Calculated properties

Task: estimate the HSE06 result for $\mathrm{Pt_{Si}}$ in chalcopyrite MgSiAs$_2$ (1 in 16).
Answer: substitution energy 1.77 eV

Q: What does MACE-MPA-0 (machine-learned potential) give for MgLa2Zn (space group P4/mmm)?
A: The bulk modulus is 39 GPa.

Q: What does GGA-PBEsol give for $\mathrm{V_{Bi}}$ (q = 0) in anti-ThCr2Si2-type BiLa$_2$O$_2$ (25-atom cell, from the pure elements)?
A: The formation energy is 1.40 eV.

Q: What does r²SCAN give for $\mathrm{Mn_{Cr}}$ in tetragonal PdPt$_2$Cr (space group P4/mmm, tetragonal) (1 in 8)?
A: The substitution energy is -0.73 eV.

Q: What does GGA-PBEsol give for $\mathrm{V_{P}}$ (q = 0) (next to 4 Ga) in orthorhombic ordered Ga$_{0.75}$Al$_{0.25}$P (space group I2$_1$2$_1$2$_1$, orthorhombic) (32-atom cell) (remark: doubtful: the moment doesn't fit the electron count, so bands are partly filled on this k-mesh)?
A: The net spin moment of the cell is 0.645 μB and the largest spin moment on one atom is 0.056 μB.

Task: estimate the GGA-PBEsol result for $\mathrm{Pt_{Sc}}$ (q = 0) in hexagonal Al$_2$Pt$_3$Sc (space group P6$_3$/mmc, hexagonal) (48-atom cell, from the pure elements) (remark: doubtful).
Answer: formation energy 3.06 eV

Q: What does r²SCAN+SOC give for $\mathrm{Zr_{Ti}}$ in tetragonal Mo$_2$Ti (space group I4/mmm, tetragonal) (1 in 9) (remark: doubtful: it includes the strain energy of another functional's geometry)?
A: The substitution energy is 0.44 eV.

Task: estimate the TM result for $\mathrm{O_{i}}$ (q = 0) in monoclinic Au$_2$Pd$_5$Sb (space group C2/m, monoclinic) (32-atom cell).
Answer: density of states within about 0.4 eV of the Fermi level 0.462 states/eV per atom

Q: What does r²SCAN+rVV10 give for barium calcium titanium oxide (BaCaTi₂O₆) (space group P4mm)?
A: The volume is 12.1 Å³ per atom.

Task: estimate the HSE06 result for a neutral Te vacancy (site 1 of 2) in BaMo6Te6 (space group P-6) (26-atom cell).
Answer: theoretical widest gap near the Fermi level 0.292 eV and theoretical gap between filled and empty levels 0.292 eV

Q: What does PBEsol+DMFT give for the cubic GaNiFeMn(110) surface (space group F$\bar{4}$3m, cubic) (4.0 Å film)?
A: The largest lasting moment of a d shell in the paramagnet is 3.834 μB and the largest instantaneous moment of a d shell is 3.932 μB.

Task: estimate the HSE06 result for $\mathrm{Hf_{Mo}}$ in A15 IrMo$_3$ (1 in 24).
Answer: density of states within about 0.4 eV of the Fermi level 0.869 states/eV per atom